Computed values

beta-Si3N4, Mg atom occupying a Si lattice site, charge 0, spin 1, about Cs symmetry, nucleus: N with 3 Si at 1.74 to 1.77 Å, 2.84 Å from the atom with the most spin, mean of 2 alike by r²SCAN on HSE06 geometries -> ¹⁴N nuclear quadrupole coupling constant -1.37 MHz, spin density integrated over the atom's Voronoi cell 0.099 electrons